Relaxed structures from a DFT study of Hg on Zn's site at the perfect basal screw dislocation in ZnO (P63mc)

They can include metastable forms and reference structures, such as a clean host or a free molecule. Learned potentials proposed many of the starting structures, and made any amorphous part.

The defect in the dipole's cell (HgO288Zn287), relaxed in r2SCAN:
576
Lattice="16.8602 -15.5683 1.6174 16.7856 15.5684 -1.618 0 0 12.941" pbc="T T T"
O 23.59 7.454 -0.676
Zn 10.471 8.086 -0.652
O 12.34 7.469 -0.468
Zn 21.732 8.093 -0.482
O 21.722 10.075 -0.471
Zn 12.354 10.692 -0.48
O 21.717 4.884 -0.384
Zn 12.354 5.49 -0.399
O 18.211 7.397 -0.389
Hg 16.104 8.113 -0.374
O 16.102 10.35 -0.388
Zn 18.02 10.756 -0.383
O 16.105 4.895 -0.3
Zn 18.004 5.447 -0.301
O 17.988 12.727 -0.303
Zn 16.094 13.279 -0.298
O 12.328 2.258 -0.188
Zn 21.702 2.913 -0.208
O 17.959 2.289 -0.132
Zn 16.093 2.909 -0.126
O 16.139 -0.304 0.132
Zn 18.005 0.32 0.126
O 21.764 -0.304 0.187
Zn 12.38 0.301 0.194
O 3.934 2.293 0.209
Zn 30.11 2.909 0.181
O 18.001 -2.894 0.305
Zn 16.131 -2.277 0.299
Zn 23.606 0.35 0.331
O 12.387 -2.91 0.383
Zn 21.75 -2.278 0.398
O 10.535 -0.311 0.414
O 26.31 2.244 0.365
Zn 7.71 2.863 0.462
O 23.613 -2.881 0.612
Zn 10.529 -2.275 0.583
O 7.708 4.84 0.59
Zn 26.372 5.475 0.614
O 10.528 -5.503 0.678
Zn 23.617 -4.86 0.656
O 27.351 -5.503 0.942
Zn 24.523 8.088 0.944
Zn 6.798 -4.861 0.966
O 6.789 -2.881 1.01
Zn 27.35 -2.267 1.037
O 24.538 4.839 1.032
Zn 9.543 5.471 1.008
O 9.533 7.452 0.966
O 13.29 10.069 1.139
O 29.209 -2.903 1.235
Zn 4.927 -2.27 1.223
O 27.36 -0.303 1.206
Zn 24.537 2.863 1.16
O 13.275 4.846 1.22
Zn 20.785 5.509 1.239
O 20.829 7.481 1.156
Zn 13.226 8.095 1.178
O 18.917 10.084 1.235
Zn 20.791 10.7 1.152
Zn 6.782 0.352 1.29
O 9.484 2.239 1.253
O 18.925 4.866 1.336
Zn 15.146 5.439 1.345
Zn 18.968 8.108 1.266
Zn 15.134 10.746 1.272
O 15.146 12.716 1.337
Zn 18.915 13.315 1.327
O 4.938 -0.297 1.432
Zn 29.202 0.328 1.422
O 20.763 2.277 1.413
Zn 13.273 2.883 1.434
O 15.032 7.392 1.439
O 32.961 -0.304 1.486
Zn 1.18 0.321 1.493
O 15.15 2.286 1.491
Zn 18.903 2.897 1.493
O 15.189 -13.281 1.745
O 18.951 -0.303 1.745
Zn 15.194 0.314 1.747
Zn 18.933 -12.65 1.753
O 13.333 -0.311 1.817
Zn 20.816 0.328 1.798
O 29.159 2.286 1.801
Zn 4.877 2.92 1.829
O 18.945 -10.677 1.918
Zn 15.204 -10.065 1.922
O 15.194 -2.901 1.917
Zn 18.941 -2.276 1.921
O 13.339 -10.691 2.015
Zn 20.81 -10.055 2.002
O 15.199 -8.09 2
Zn 18.941 -7.464 2.005
O 18.945 -5.487 2.002
Zn 15.198 -4.875 2.004
O 20.808 -2.894 2.019
Zn 13.325 -2.282 1.999
O 24.615 -0.278 1.99
Zn 9.549 0.328 2.022
Zn 27.304 2.897 1.982
O 20.807 -8.081 2.103
Zn 13.33 -7.475 2.086
O 13.333 -5.5 2.101
Zn 20.813 -4.872 2.089
O 6.706 2.25 2.054
O 9.573 -2.896 2.205
Zn 24.565 -2.251 2.223
O 27.328 4.857 2.231
Zn 6.758 5.476 2.212
O 9.589 -8.115 2.274
Zn 24.543 -7.479 2.297
O 24.554 -5.499 2.273
Zn 9.588 -4.872 2.294
O 7.734 -5.499 2.584
Zn 26.408 -4.868 2.561
Zn 7.743 -2.251 2.634
O 10.493 4.849 2.627
Zn 23.591 5.474 2.648
O 23.6 7.453 2.567
Zn 10.448 8.089 2.594
O 26.396 -2.892 2.651
O 3.991 -2.891 2.841
Zn 26.372 0.332 2.834
O 23.535 2.249 2.805
Zn 12.349 5.491 2.84
O 12.299 7.463 2.796
O 17.972 7.484 2.848
Zn 21.752 8.102 2.773
O 21.728 10.081 2.771
Zn 12.343 10.688 2.761
Zn 30.134 -2.259 2.856
O 7.791 -0.278 2.866
Zn 10.478 2.889 2.874
O 21.724 4.884 2.858
Zn 17.973 5.504 2.937
Zn 16.104 8.105 2.909
O 16.101 10.079 2.851
Zn 17.97 10.705 2.85
O 17.966 12.68 2.932
Zn 16.1 13.312 2.949
O 30.15 -0.292 3.037
Zn 21.703 2.913 3.029
O 16.116 4.856 2.952
O 2.13 -0.284 3.113
Zn 3.995 0.343 3.058
Zn 32.019 0.316 3.103
O 12.331 2.267 3.055
O 17.963 2.275 3.109
Zn 16.097 2.888 3.119
O 17.996 -13.278 3.368
Zn 16.13 -12.658 3.362
O 16.137 -0.306 3.366
O 21.762 -0.301 3.424
Zn 12.382 0.308 3.433
Zn 18.007 0.31 3.364
O 3.932 2.292 3.444
Zn 30.11 2.907 3.418
O 16.141 -10.686 3.539
Zn 18.006 -10.059 3.535
O 18.001 -2.894 3.54
Zn 16.13 -2.279 3.534
O 21.75 -10.677 3.62
Zn 12.398 -10.073 3.633
O 18.003 -8.084 3.623
Zn 16.135 -7.467 3.617
O 16.138 -5.492 3.623
Zn 18.005 -4.869 3.618
O 12.387 -2.911 3.618
Zn 21.749 -2.275 3.634
O 10.537 -0.308 3.649
Zn 23.605 0.35 3.567
O 26.312 2.244 3.601
O 12.391 -8.098 3.704
Zn 21.751 -7.47 3.72
O 21.756 -5.491 3.707
Zn 12.391 -4.884 3.717
Zn 7.709 2.863 3.698
O 23.612 -2.88 3.847
Zn 10.53 -2.272 3.818
O 7.706 4.839 3.826
O 23.606 -8.112 3.916
Zn 10.527 -7.482 3.893
O 10.529 -5.504 3.914
Zn 23.617 -4.859 3.89
Zn 26.375 5.474 3.85
O 27.342 -5.501 4.179
Zn 6.804 -4.857 4.204
O 6.792 -2.879 4.247
Zn 9.541 5.472 4.245
O 9.519 7.45 4.212
Zn 24.531 8.091 4.185
Zn 27.349 -2.268 4.274
O 24.542 4.839 4.27
O 27.361 -0.304 4.443
Zn 24.538 2.863 4.396
O 20.78 7.485 4.372
Zn 13.285 8.085 4.385
O 13.296 10.065 4.369
Zn 20.778 10.7 4.385
O 29.206 -2.907 4.472
Zn 4.931 -2.271 4.461
Zn 6.782 0.351 4.525
O 9.482 2.24 4.49
O 13.299 4.869 4.455
Zn 20.779 5.509 4.47
O 15.15 7.469 4.504
Zn 18.915 8.104 4.469
O 18.909 10.081 4.467
Zn 15.158 10.699 4.472
O 20.757 2.284 4.649
O 18.913 4.888 4.556
Zn 15.165 5.496 4.556
O 15.157 12.672 4.556
Zn 18.905 13.3 4.553
O 4.938 -0.297 4.668
O 32.963 -0.287 4.726
Zn 1.185 0.333 4.732
Zn 29.204 0.32 4.662
O 15.147 2.275 4.731
Zn 13.284 2.902 4.67
Zn 18.898 2.915 4.722
O 15.189 -13.281 4.98
Zn 18.933 -12.65 4.985
O 18.952 -0.305 4.983
Zn 15.194 0.308 4.985
Zn 20.814 0.334 5.033
O 29.161 2.28 5.039
O 13.332 -0.315 5.054
Zn 4.876 2.918 5.065
O 18.944 -10.677 5.153
Zn 15.204 -10.066 5.156
Zn 20.809 -10.056 5.238
O 15.2 -8.091 5.235
Zn 18.939 -7.465 5.24
O 18.944 -5.489 5.236
Zn 15.198 -4.876 5.239
O 15.194 -2.902 5.153
Zn 13.325 -2.284 5.234
Zn 18.941 -2.277 5.157
O 24.615 -0.278 5.226
Zn 27.306 2.894 5.218
O 13.339 -10.693 5.251
O 20.806 -8.082 5.338
Zn 13.332 -7.476 5.321
O 13.333 -5.502 5.336
Zn 20.813 -4.872 5.323
O 20.808 -2.895 5.254
Zn 9.549 0.329 5.257
O 6.705 2.249 5.289
O 9.575 -2.894 5.44
Zn 6.756 5.475 5.447
O 9.593 -8.116 5.511
Zn 24.533 -7.478 5.537
O 24.55 -5.498 5.51
Zn 9.591 -4.87 5.53
Zn 24.564 -2.25 5.459
O 27.331 4.854 5.467
O 7.738 -5.498 5.821
Zn 26.403 -4.868 5.801
O 23.582 7.456 5.794
Zn 10.476 8.084 5.816
O 26.394 -2.892 5.888
Zn 7.745 -2.25 5.871
O 10.502 4.851 5.859
Zn 23.588 5.475 5.881
O 23.532 2.25 6.039
O 12.337 7.467 6.001
Zn 21.727 8.099 5.989
O 21.721 10.078 6.001
Zn 12.351 10.682 5.989
O 3.985 -2.891 6.074
Zn 30.148 -2.277 6.09
O 7.792 -0.278 6.102
Zn 26.372 0.331 6.07
Zn 10.481 2.891 6.107
O 21.72 4.887 6.088
Zn 12.358 5.493 6.073
O 17.974 7.483 6.083
Zn 16.107 8.106 6.09
O 16.105 10.082 6.083
Zn 17.973 10.703 6.088
O 16.107 4.873 6.17
Zn 17.969 5.506 6.171
O 17.965 12.678 6.167
Zn 16.095 13.298 6.172
O 2.127 -0.296 6.345
O 30.156 -0.307 6.272
Zn 3.991 0.338 6.293
Zn 32.015 0.324 6.344
O 12.335 2.272 6.285
O 17.959 2.285 6.339
Zn 16.093 2.904 6.346
Zn 21.702 2.915 6.264
O 17.996 -13.271 6.606
Zn 16.129 -12.656 6.597
O 16.141 -0.31 6.601
Zn 18.006 0.319 6.597
O 21.762 -0.3 6.658
Zn 12.383 0.312 6.666
O 3.931 2.288 6.68
Zn 30.109 2.91 6.654
O 16.14 -10.684 6.775
Zn 18.006 -10.059 6.77
O 18.002 -2.898 6.775
Zn 16.132 -2.282 6.769
Zn 23.604 0.35 6.801
O 26.311 2.242 6.836
O 21.747 -10.679 6.856
Zn 12.399 -10.073 6.868
O 12.394 -8.098 6.94
O 18.004 -8.084 6.859
Zn 16.135 -7.469 6.852
O 16.137 -5.494 6.858
O 21.753 -5.491 6.942
Zn 18.006 -4.873 6.853
O 12.387 -2.913 6.853
Zn 21.748 -2.274 6.869
O 10.538 -0.307 6.885
Zn 7.711 2.862 6.932
Zn 21.745 -7.469 6.956
Zn 12.393 -4.885 6.952
Zn 10.531 -7.482 7.129
O 10.53 -5.504 7.15
Zn 23.613 -4.858 7.127
O 23.61 -2.879 7.083
Zn 10.532 -2.271 7.053
O 7.708 4.839 7.059
Zn 26.374 5.473 7.084
O 23.598 -8.114 7.154
O 27.348 -5.504 7.412
Zn 6.797 -4.858 7.437
O 9.526 7.449 7.429
Zn 24.526 8.09 7.408
O 6.789 -2.879 7.481
Zn 27.354 -2.27 7.507
O 24.541 4.839 7.501
Zn 9.544 5.471 7.475
Zn 24.537 2.862 7.63
O 20.78 7.485 7.603
Zn 13.284 8.086 7.615
O 13.295 10.065 7.606
Zn 20.778 10.7 7.619
O 29.211 -2.911 7.705
Zn 4.928 -2.271 7.694
O 27.363 -0.305 7.677
O 9.483 2.239 7.723
O 13.3 4.869 7.691
Zn 20.779 5.51 7.705
O 15.15 7.469 7.674
Zn 18.915 8.105 7.697
O 18.909 10.081 7.708
Zn 15.157 10.7 7.696
Zn 6.782 0.352 7.76
O 18.913 4.888 7.786
Zn 15.166 5.498 7.785
O 15.157 12.673 7.786
Zn 18.905 13.3 7.785
O 4.938 -0.298 7.903
Zn 29.206 0.317 7.893
O 20.756 2.283 7.882
Zn 13.284 2.902 7.904
O 32.961 -0.299 7.957
Zn 1.182 0.327 7.964
O 15.146 2.272 7.957
Zn 18.898 2.916 7.954
O 15.188 -13.277 8.217
Zn 18.934 -12.648 8.224
O 18.952 -0.308 8.214
Zn 15.193 0.305 8.215
O 13.332 -0.318 8.285
Zn 20.813 0.333 8.267
O 29.16 2.277 8.273
Zn 4.877 2.918 8.299
O 18.944 -10.676 8.389
Zn 15.204 -10.064 8.392
O 15.195 -2.903 8.388
Zn 18.941 -2.28 8.39
O 13.339 -10.691 8.488
Zn 20.81 -10.055 8.474
O 15.2 -8.09 8.471
Zn 18.939 -7.463 8.476
O 18.944 -5.488 8.473
Zn 15.199 -4.877 8.475
O 20.808 -2.896 8.489
Zn 13.325 -2.287 8.469
O 24.616 -0.278 8.46
Zn 9.549 0.329 8.492
O 6.707 2.251 8.524
Zn 27.306 2.894 8.453
O 20.805 -8.082 8.576
Zn 13.332 -7.475 8.558
O 13.334 -5.501 8.572
Zn 20.813 -4.873 8.56
O 9.59 -8.117 8.742
O 24.552 -5.498 8.743
O 9.574 -2.894 8.674
Zn 24.565 -2.25 8.693
O 27.329 4.855 8.702
Zn 6.759 5.476 8.681
Zn 24.539 -7.479 8.765
Zn 9.59 -4.87 8.763
Zn 26.405 -4.868 9.03
O 23.595 7.452 9.023
Zn 10.455 8.089 9.042
O 7.736 -5.498 9.052
O 26.395 -2.892 9.12
Zn 7.744 -2.25 9.104
O 10.496 4.848 9.093
Zn 23.589 5.473 9.115
O 12.308 7.464 9.209
Zn 21.746 8.102 9.207
O 21.726 10.08 9.231
Zn 12.344 10.69 9.217
O 3.985 -2.891 9.308
Zn 30.147 -2.276 9.324
O 7.791 -0.278 9.336
Zn 26.372 0.332 9.303
O 23.534 2.248 9.274
Zn 10.48 2.889 9.341
O 21.722 4.883 9.318
Zn 12.352 5.492 9.305
O 17.971 7.483 9.316
Zn 16.102 8.106 9.271
O 16.099 10.08 9.315
Zn 17.968 10.707 9.325
O 16.115 4.852 9.387
Zn 17.971 5.504 9.405
O 17.964 12.682 9.401
Zn 16.099 13.318 9.395
O 30.156 -0.306 9.506
Zn 3.991 0.339 9.527
O 12.332 2.262 9.513
Zn 21.703 2.912 9.497
O 2.128 -0.296 9.577
Zn 32.015 0.328 9.573
O 17.962 2.27 9.567
Zn 16.097 2.885 9.571
O 17.995 -13.276 9.84
Zn 16.131 -12.652 9.832
O 16.136 -0.307 9.838
Zn 18.007 0.306 9.828
O 21.763 -0.304 9.891
Zn 12.382 0.304 9.898
O 3.931 2.289 9.914
Zn 30.108 2.914 9.887
O 16.141 -10.682 10.01
Zn 18.006 -10.055 10.006
O 18.001 -2.894 10.011
Zn 16.13 -2.28 10.005
Zn 23.605 0.349 10.036
O 21.75 -10.679 10.091
Zn 12.397 -10.07 10.103
O 18.003 -8.082 10.096
Zn 16.134 -7.467 10.089
O 16.138 -5.491 10.095
Zn 18.006 -4.869 10.09
O 12.386 -2.912 10.089
Zn 21.75 -2.277 10.103
O 10.536 -0.309 10.12
O 26.31 2.244 10.071
O 12.39 -8.096 10.175
Zn 21.752 -7.469 10.191
O 21.756 -5.491 10.178
Zn 12.391 -4.885 10.187
Zn 7.711 2.864 10.167
O 23.613 -2.881 10.318
Zn 10.529 -2.273 10.289
O 7.709 4.841 10.295
Zn 26.372 5.474 10.319
O 23.607 -8.112 10.388
Zn 10.525 -7.482 10.363
O 10.528 -5.504 10.384
Zn 23.618 -4.86 10.362
O 27.342 -5.5 10.646
Zn 24.521 8.087 10.648
Zn 6.802 -4.857 10.67
O 6.791 -2.878 10.715
Zn 27.349 -2.267 10.741
O 24.538 4.839 10.738
Zn 9.545 5.472 10.711
O 15.042 7.387 10.743
O 9.534 7.452 10.673
O 20.823 7.478 10.822
Zn 13.23 8.099 10.827
O 13.29 10.073 10.837
O 29.206 -2.906 10.937
Zn 4.93 -2.269 10.926
O 27.362 -0.303 10.911
Zn 24.536 2.862 10.865
O 13.277 4.846 10.924
Zn 20.78 5.507 10.936
Zn 18.965 8.111 10.899
O 18.916 10.085 10.937
Zn 20.79 10.703 10.851
Zn 15.136 10.754 10.896
Zn 6.783 0.353 10.994
O 9.484 2.24 10.959
O 18.922 4.858 11.002
Zn 15.15 5.443 10.997
O 15.144 12.724 11.003
Zn 18.912 13.32 11.009
O 4.939 -0.296 11.137
Zn 29.204 0.325 11.124
O 20.764 2.275 11.118
Zn 13.275 2.883 11.138
O 32.965 -0.282 11.186
Zn 1.185 0.338 11.194
O 15.151 2.285 11.198
Zn 18.903 2.89 11.181
O 15.187 -13.274 11.449
Zn 18.934 -12.645 11.456
O 13.334 -0.314 11.521
O 18.951 -0.302 11.453
Zn 15.194 0.314 11.453
Zn 20.817 0.326 11.503
O 29.159 2.284 11.505
Zn 4.877 2.92 11.533
O 18.946 -10.674 11.623
Zn 15.203 -10.063 11.628
O 15.195 -2.901 11.625
Zn 18.941 -2.276 11.628
O 13.338 -10.689 11.721
Zn 20.812 -10.054 11.708
O 15.198 -8.089 11.706
Zn 18.941 -7.463 11.712
O 18.945 -5.487 11.708
Zn 15.198 -4.876 11.711
O 20.808 -2.894 11.724
Zn 13.325 -2.284 11.704
O 24.616 -0.278 11.695
Zn 9.549 0.329 11.727
Zn 27.305 2.896 11.688
O 20.808 -8.08 11.81
Zn 13.33 -7.475 11.793
O 13.333 -5.5 11.807
Zn 20.814 -4.872 11.795
O 6.707 2.251 11.759
O 9.572 -2.896 11.91
Zn 24.565 -2.251 11.929
O 27.328 4.857 11.937
Zn 6.759 5.476 11.917
O 9.588 -8.116 11.979
Zn 24.543 -7.479 12.004
O 24.554 -5.499 11.98
Zn 9.588 -4.872 11.999
O 7.734 -5.5 12.288
Zn 26.408 -4.868 12.27
Zn 7.743 -2.251 12.341
O 10.496 4.853 12.331
O 26.397 -2.892 12.357
Zn 23.586 5.474 12.351
O 3.988 -2.889 12.541
Zn 26.373 0.333 12.539
O 23.534 2.249 12.51
Zn 30.131 -2.257 12.556
O 7.79 -0.278 12.571
Zn 10.479 2.892 12.578
O 30.149 -0.29 12.741
O 2.131 -0.279 12.808
Zn 3.996 0.344 12.762
Zn 32.018 0.315 12.814
O 17.996 -13.267 13.073
Zn 16.128 -12.656 13.068
O 16.14 -10.683 13.245
Zn 18.006 -10.059 13.241
O 21.75 -10.677 13.325
Zn 12.397 -10.071 13.339
O 18.004 -8.084 13.33
Zn 16.135 -7.467 13.324
O 16.138 -5.492 13.33
Zn 18.005 -4.87 13.325
O 12.39 -8.096 13.41
Zn 21.752 -7.469 13.426
O 21.756 -5.49 13.413
Zn 12.391 -4.883 13.423
O 23.607 -8.112 13.623
Zn 10.525 -7.482 13.598
